Simulation summary

## RbNaS (rubidium sodium sulfide) in P4/nmm, (001) surface, top layer Rb, then S, from the bulk band edges
r2SCAN+rVV10 results
conduction band minimum below the vacuum level: 0.07 eV

## Sn5TeSe4(100) surface in I4, top layer half a plane of SnTe, then SnSe, from the bulk band edges
HSE06 results
conduction band minimum below the vacuum level: 3.83 eV

## As2Se3(201) surface in Pnma, top layer Se, then As3Se3, from the bulk band edges
r2SCAN+rVV10 results
conduction band minimum below the vacuum level: 4.48 eV

## UH12C8O6(111) surface in P-1, top layer O (out of CO), then H, C, O, H, HCO, C (out of CO) and H, from the bulk band edges
HSE06 results
conduction band minimum below the vacuum level: 5.12 eV

## BaIn2O4 (barium indium oxide) in P21/c, (011) surface, top layer O (out of BaIn2O2), then BaIn2O (out of BaIn2O2) and 2 O, from the bulk band edges
HSE06 results
conduction band minimum below the vacuum level: 3.25 eV

## Ba4Fe3Se10 (barium iron selenide) in P21/c, (010) surface, top layer Se, then half a plane of Fe, Se, Se, Ba, Ba and FeSe2, from the bulk band edges
r2SCAN+rVV10 results
conduction band minimum below the vacuum level: 4.30 eV

## Cs2Ni(NO3)4(001) surface in P-1, top layer O, then O and CsN, from the bulk band edges
r2SCAN+U results
conduction band minimum below the vacuum level: 2.88 eV

## SrBi2Ta2O9 (strontium bismuth tantalum oxide) in Aea2, (010) surface, top layer half a plane of O, then Bi, from the bulk band edges
HSE06 results
conduction band minimum below the vacuum level: 2.95 eV
expt.: SrBi2Ta2O9 (Cmc21): electron affinity = 3.4 eV (film, XPS)

## sulvanite Cu3NbS4 in P-43m, (110) surface, ending in half a plane of Cu2S2 over CuNbS2, from the bulk band edges
r²SCAN results
conduction band minimum below the vacuum level: 3.20 eV

## C26H28CdN4O8(010) surface in P-1, top layer H, then half a plane of H, CH, C2ON, CH (out of CH2), H (out of CH2), C, C, C, C, H, half a plane of H, CN and H, from the bulk band edges
HSE06 results
conduction band minimum below the vacuum level: 1.32 eV

## TeSe2(001) surface in C2/m, top layer half a plane of Te, then Se, from the bulk band edges
r2SCAN+rVV10 results
conduction band minimum below the vacuum level: 3.84 eV

## perovskite GdGaO3(110) surface, top layer O, then half a plane of O and Gd, from the bulk band edges
r²SCAN results
conduction band minimum below the vacuum level: 2.42 eV

## Ca4Ru2O9 (calcium ruthenium oxide) in P21/c, (10-1) surface, top layer 3 O, then CaRu2, from the bulk band edges
HSE06 results
conduction band minimum below the vacuum level: 3.46 eV

## Cs2ZnBr4 (cesium zinc bromide) in Pnma, (100) surface, top layer Cs, then 2 Br, Br, Zn and Cs, from the bulk band edges
HSE06 results
conduction band minimum below the vacuum level: 1.92 eV

## Ba3ZnON2(001) surface in P4/mmm, top layer BaO, then Ba, from the bulk band edges
r²SCAN results
remark: The ionisation energy lies outside the usual range, so it may be wrong
conduction band minimum below the vacuum level: 1.30 eV

## NiGaCr4Se8 (nickel gallium chromium selenide) in F-43m, (111) surface, top layer Cr, then Ni, from the bulk band edges
HSE06 results
conduction band minimum below the vacuum level: 3.53 eV